DFT results

1. amorphous In-Zn oxide (In:Zn = 5:1), O atom (bonded to 2 In and 1 Zn at 1.89 to 2.15 Å), defect-free, quenched sample 7: HSE06 on r²SCAN geometries (remark: such values missed their lab check; a learned potential made the glass) ¹⁷O quadrupole coupling constant (C_Q) 5.69 MHz
2. cuprite (cuprous oxide), defect pair of a H interstitial and Cl substituting for O, charge -2, atom: Cl with 5 Cu at 2.24 to 2.67 Å and 1 O at 2.82 Å, part of the defect: DFT-r2SCAN ground-state Bader charge of Cl -0.69 e
3. single Ni adatom on Si(100)-(2×1), with one OH and one H on each dimer, and every OH on the same side of the row: r²SCAN+rVV10 (remark: this method missed its lab check on barriers; the search for paths was incomplete; it lies within the top layers, so is no ordinary adatom; the saddle lies beneath the surface) surface migration energy by the hopping mechanism, easiest direction 0.777 eV
4. monoclinic hafnium oxide, defect pair of Zr substituting for Hf and Ca substituting for Hf, charge -1, spin 1/2, about C1 symmetry, nucleus: O with 2 Hf at 2.04 to 2.12 Å, 1 O at 2.13 Å and 1 Ca at 2.36 Å, with the most spin: DFT-HSE06 (remark: this charge is never the stable one) N_p↑ − N_p↓ in the atom's PAW sphere 0.523 electrons
5. Er-doped polar orthorhombic Hf0.5Zr0.5O2 (Pca2₁) with Er on 6.25% of cation sites and charge-compensating vacancies on 1.56% of O sites, (001) film under 0% biaxial strain, one quasirandom Hf15Zr15Er2O63 supercell, lowest of the unconstrained polarization-reversal paths found, 32 f.u. reversed: DFT (LDA) (remark: not checked against measurements; the path passes a structure below both polar states) transition-state energy for polarization switching, relative to the initial polar state 33.7 meV per formula unit
6. decomposition of surface-bound RhF6 to surface-bound RhF5 and F on Rh(111) with 5.0 coadsorbed C2H5 per nm², simulation cell of 1.01 nm² in the surface plane: harmonic transition-state theory on r²SCAN+rVV10//rev-vdW-DF2 (remark: the same calculation in rev-vdW-DF2 missed its lab check on clean surfaces' barriers; any barrier to entering the layer is left out; the slab's lower magnetic state isn't used; may be too fast, as any rise to the separated fragments isn't counted) common logarithm of the reaction probability per surface collision from the gas phase at 300 °C, layer blocking not included 0.0
7. outward diffusion of B at the Mo/Si-terminated tetragonal MoSi2(110) surface, 1.9 B atoms/nm², from its most stable site up to 2.15 Å deep to that on the surface: rev-vdW-DF2 + harmonic transition-state theory (remark: not checked against measurements; metastable, as a structure with a displaced host atom lies lower; the highest saddle may be that of a move along the surface; the saddle leads to a state with a displaced host atom) lg(k/s⁻¹) at 200 °C 10.8, lg(k/s⁻¹) at 300 °C 11.2, lg(k/s⁻¹) at 400 °C 11.5
8. CHCHCHCHCO(ads) → CCHCHCHCO(ads) + H(ads) on the Pt(111) surface: r²SCAN+rVV10//rev-vdW-DF2 (remark: the same calculation in rev-vdW-DF2 missed its lab check) activation energy from the adsorbed reactant 0.48 eV
9. elementary step CH3CH(CH3)OH* → CH3CH(CH2)OH* + H* on the Ru(0001) surface precovered by 3.1 Me-amd nm⁻², 1.59 nm² cell, Me-amd: N,N'-dimethylacetamidinate: harmonic transition-state theory on rev-vdW-DF2 (remark: this method missed its lab check on clean surfaces' barriers; the barrier may be too high, as the path starts above the reactants' lowest state; may be too fast, as any rise to the separated fragments isn't counted) log10 k_f(200 °C) in s⁻¹ -1.2, log10 k_f(300 °C) in s⁻¹ 0.8, log10 k_f(400 °C) in s⁻¹ 2.3, common logarithm of the reaction probability per surface collision from the gas phase at 300 °C, layer blocking not included -11.9
10. the aqueous cleavage of the Si-O bond of Si(OH)3-OAs(OH)2 (a cluster model of arsenic-doped oxide) by HF with HCl, 3 further explicit waters, etchant at 1 mol/L, its parts already together, associative path: ωB97M-V/SMD//B3LYP-D4 (remark: this method missed its lab check; the change with temperature is unreliable) ΔG‡ at 80 °C (maximum rise in G from the reactants or any prior minimum) 53.2 kJ/mol, decadic logarithm of the Eyring–Polanyi rate per bond in s⁻¹ at 80 °C with the pre-formed etchant complex at 1 mol dm⁻³ 5.0
11. hexagonal La2O3 (P-3m1), Al on La's site next to Y on La's site, charge +1, spin 1/2, about C1 symmetry, nucleus: La with 7 O at 2.37 to 2.87 Å, 2.58 Å from the atom with the most spin: DFT-HSE06 (remark: a lower, rearranged state exists; the isotropic part lacks core polarization) smallest-magnitude principal value of the ¹³⁹La hyperfine tensor -14.9 MHz, intermediate-magnitude principal value of the ¹³⁹La hyperfine tensor -16.2 MHz, largest-magnitude principal value of the HFC tensor A(¹³⁹La) -20.1 MHz
12. N added to a regular C-C bond near the SiO2/4H-SiC polar-face interface (model 4), distance from interface 1 1.1 Å, within 4H-SiC, (0001) Si-face in contact with SiO2: TASK (remark: one site in one model; the passivant doesn't stay bonded at the defect; the defect moves or rebonds away from this site; includes a wider rearrangement of the stack; the same calculation in HSE06 missed its lab check) (+1/0) charge transition level above the VBM of 4H-SiC 1.27 eV, (0/-1) charge transition level above the VBM of 4H-SiC 2.27 eV
13. amorphous In-Ga-Zn oxide (In:Ga:Zn = 4:1:1), In atom (bonded to 6 O; 3.36 Å from the defect) at an O vacancy holding two H (charge 0; as two H on metals; the missing O was bonded to 3 In and 1 Zn; nearest metals In at 2.2 Å, Zn at 2.2 Å, In at 2.3 Å, In at 2.5 Å and Ga at 3.2 Å): DFT-r2SCAN (remark: such values missed their lab check, which had only other elements; a learned potential made the glass) indium-115 quadrupolar coupling C_Q 237 MHz, EFG asymmetry parameter η 0.34
14. lanthanum interstitial in amorphous Y2Si2O7, +1 charge state, Fermi level at the middle of the gap, averaged over supercells using the most stable site in each: DFT-r2SCAN (remark: not checked against measurements; a learned potential made the glass) solution energy relative to bulk La -2.54 eV, solution energy relative to an isolated La atom -6.46 eV
15. a-Ga-Zn-O (cation ratio Ga:Zn = 2:1), Zn atom (bonded to 4 O; 3.13 Å from the defect) at interstitial H (charge -1; as H on metal; nearest metals Zn at 1.6 Å, Zn at 1.7 Å, Zn at 2.8 Å, Ga at 3.0 Å and Zn at 3.1 Å): HSE06 on r²SCAN geometries (remark: such values missed their lab check; a learned potential made the glass; usually not the lowest form at this charge) electric quadrupole interaction constant C_Q(⁶⁷Zn) 23.2 MHz
16. PF3 adsorbed on CsCl-type RuSi(110), Ru/Si termination, Si precoverage 14.4 nm⁻², simulation cell of 0.97 nm² in the surface plane: r²SCAN+rVV10//rev-vdW-DF2 (remark: the same calculation in rev-vdW-DF2 missed its lab check on clean surfaces; an adsorbed state may be short-lived) adsorption energy ΔE_ads (exothermic negative) -0.27 eV